First-principles data

Calculations on a C dangling bond (backed by three C, a C on a Si site of the top layer) with added CH3 near the interface of SiO2 on the polar faces of 4H-SiC (model 4) (in the 4H-SiC, 1.1 Å away from interface 1 with SiO2, Si face (0001)) with DFT-r2SCAN (remark: one site in one model; its depth differs with its charge; this method missed its lab check) yield an equilibrium C-H bond length, charge state 0 of 1.078 Å, a carbon–hydrogen harmonic stretching wavenumber, charge state 0 of 3228 cm^-1, an anharmonic C–H stretching frequency, charge state 0 of 3122 cm^-1, a harmonic C-D stretch wavenumber at charge state 0 of 2370 cm^-1 and an anharmonic fundamental C–²H stretch wavenumber, charge state 0 of 2312 cm^-1.